Computed values

Fm-3m VN(100)/F-43m GaN(100) interface by r2SCAN+rVV10 with HSE06 band edges (remark: this method failed a lab check: a barrier's change between two metals on one substrate) -> electron barrier height 1.09 eV, hole barrier height 1.91 eV
Pm-3n Nb3Te(111)/P2_1/m V2O5(001) interface by r2SCAN+rVV10 with HSE06 band edges (remark: this method failed a lab check: a barrier's change between two metals on one substrate) -> electron barrier height 0.263 eV, hole barrier height 2.57 eV
C2/m TaAs2(100)/F-43m CuI(110) interface by r2SCAN+rVV10 with HSE06 band edges (remark: this method failed a lab check: a barrier's change between two metals on one substrate) -> electron barrier height 1.65 eV, hole barrier height 0.901 eV
I4/mmm In(001)/P2_1/c HfO2(10-1) interface, lattice match 4 by r2SCAN+rVV10 with HSE06 band edges (remark: this method failed a lab check: a barrier's change between two metals on one substrate) -> electron barrier height 1.88 eV, hole barrier height 3.79 eV
Fm-3m LuS(100)/I4/mmm La2O2Te(102) interface by r2SCAN+rVV10 with HSE06 band edges (remark: this method failed a lab check: a barrier's change between two metals on one substrate) -> electron barrier height 0.586 eV, hole barrier height 2.03 eV
P-6m2 MoC(10-10)/F-43m ZnS(110) interface by r2SCAN+rVV10 with HSE06 band edges (remark: this method failed a lab check: a barrier's change between two metals on one substrate) -> electron barrier height 0.920 eV, hole barrier height 2.48 eV
ZnTe(001) with a Ti2AlC overlayer by r2SCAN with HSE06 band edges (remark: this method failed a lab check: a barrier's change between two contacts on one III–V crystal; this method failed a lab check: a barrier's change between two nitrides or other such compounds on Si or Ge) -> electron barrier height 0.882 eV, hole barrier height 1.08 eV
InGaAs2(110) with a Cu overlayer by r2SCAN with HSE06 band edges (remark: this method failed a lab check: a barrier's change between two contacts on one III–V crystal; this method failed a lab check: a barrier's change between two nitrides or other such compounds on Si or Ge) -> electron barrier height 0.0106 eV, hole barrier height 0.508 eV
Pm-3m HoTl(100)/Fm-3m LiF(100) interface by r2SCAN+rVV10 with HSE06 band edges (remark: this method failed a lab check: a barrier's change between two metals on one substrate; 4f levels left out) -> electron barrier height 3.77 eV, hole barrier height 8.07 eV
P63/mmc Ti(10-10) on Pnma LaRhO3(110) by r2SCAN+rVV10 with HSE06 band edges (remark: this method failed a lab check: a barrier's change between two metals on one substrate) -> electron barrier height 0.280 eV, hole barrier height 1.87 eV